Task: estimate the hybrid DFT (HSE06) result for the (0 0 1) face of PtPu2 (Pnma) (9.2 Å thick film).
Answer: electronic DOS in a window of about ±0.2 eV centered on the Fermi energy 0.554 states/eV per atom, spin polarization near the Fermi level 45.91 % and largest local magnetic moment (spin contribution) 5.075 μB